Formula  Space group  System  Theory  Remark  Formation energy [eV]
orthorhombic LaY3Te4  Cmmm  neutral Y vacancy (V_Y) (site 2 of 2), supercell size: 32 atoms, reference: pure elements  PBEsol  -  0.64
tetragonal ordered Ga0.8Al0.2Sb  I-4  neutral Sb vacancy (V_Sb) (next to 4 Ga), supercell size: 30 atoms, reference: pure elements  MACE-MPA-0 (machine-learned potential)  -  2.48
monoclinic Cd5ZnTe6  Pm  neutral interstitial H (H_i), supercell size: 24 atoms, reference: pure elements  r²SCAN+SOC  doubtful: it includes the strain energy of another functional's geometry  1.86
AuCoF6  -  neutral F vacancy (site 2 of 3) in a sheet, 32-atom cell, from the pure elements  r²SCAN+rVV10  doubtful: it includes the strain energy of another functional's geometry  2.32
orthorhombic La2NTe  Cccm  neutral interstitial N (N_i), supercell size: 32 atoms, reference: pure elements  BLYP  doubtful: it includes the strain energy of another functional's geometry  -3.15
Sr2IrPt3Al4  P-4m2  neutral Sr vacancy, 30-atom cell, from the pure elements  PBEsol  -  3.31
TiIrAl5  P4/mmm  neutral Ti-on-Al antisite (11-fold site), 28-atom cell, from the pure elements  BLYP  doubtful: it includes the strain energy of another functional's geometry  0.21
monoclinic ZrNbNiP  P21/m  neutral Ni-on-Zr antisite (Ni_Zr), supercell size: 32 atoms, reference: pure elements  r2SCAN  -  2.86
La2ZrPd9  P4/mmm  neutral Pd interstitial, 24-atom cell, from the pure elements  SG4  -  2.42
monoclinic Zr2Mo3Si4  P21/c  neutral Mo-on-Zr antisite (Mo_Zr), supercell size: 36 atoms, reference: pure elements  PET-OMAD-S (machine-learned potential)  -  2.33
ordered NiSe1.5S0.5  -  neutral S vacancy (V_S) in a sheet, supercell size: 36 atoms, reference: pure elements  WC  doubtful: it includes the strain energy of another functional's geometry  1.16
triclinic ordered InP0.25As0.5Sb0.25  P1  neutral interstitial Cu (Cu_i), supercell size: 32 atoms, reference: pure elements  PBEsol  doubtful  1.35
In3AlP3Sb  Pm  neutral Sb interstitial, 32-atom cell, from the pure elements  r2SCAN  -  3.03
tetragonal MgZrGa6  P4/mmm  neutral Mg-on-Ga antisite (Mg_Ga) (site 1 of 2), supercell size: 32 atoms, reference: pure elements  LDA  doubtful: it includes the strain energy of another functional's geometry  0.07
orthorhombic Co3Ni5  Pmm2  neutral Co-on-Ni antisite (Co_Ni) (site 5 of 5), cobalt-rich, 32 atoms/cell  r²SCAN+rVV10  doubtful: it includes the strain energy of another functional's geometry  -0.02
tetragonal Fe2Ir9Ni  P4/mmm  neutral Ni-on-Fe antisite (Ni_Fe), supercell size: 48 atoms, reference: pure elements  PET-OMat-S (machine-learned potential)  -  0.49